[r²SCAN] AlZrTe in P4/nmm: shear modulus = 49 GPa, Young's modulus = 123 GPa
[r²SCAN] thorium cobalt boride Th2Co14B in No. 136: shear modulus = 69 GPa, Young's modulus = 182 GPa
[r²SCAN] titanium ruthenium oxide Ti2RuO6 in No. 65: shear modulus = 104 GPa, Young's modulus = 270 GPa
[r²SCAN] SrAu2Al2 in P4/nmm: shear modulus = 29 GPa, Young's modulus = 79 GPa
[r²SCAN] GePoO4 in No. 141: shear modulus = 61 GPa, Young's modulus = 164 GPa
[r2SCAN+rVV10] mercury aluminum sulfide HgAl2S4 in No. 112: shear modulus = 21 GPa, Young's modulus = 54 GPa
[r²SCAN] manganese iron nitride MnFe3N4 in No. 115: shear modulus = 56 GPa, Young's modulus = 151 GPa
[r2SCAN+U] nickel orthovanadate in No. 14: shear modulus = 51 GPa, Young's modulus = 129 GPa
[r2SCAN+rVV10] EuGe15SiTe31 in No. 1: shear modulus = 10 GPa, Young's modulus = 24 GPa
[r2SCAN+rVV10] K2Cd3Te4 in C2/c: shear modulus = 9 GPa, Young's modulus = 23 GPa
[r²SCAN] ReAlGe in P4/nmm: shear modulus = 161 GPa, Young's modulus = 383 GPa
[r2SCAN+rVV10] cesium scandium antimonide CsSc2Sb2 in No. 139: shear modulus = 13 GPa, Young's modulus = 32 GPa